{"formula": "BaSrMgTeO6", "sg": "Cm, No. 8", "xc": "RS-DDH", "calculated lowest direct bandgap [eV]": 5.044}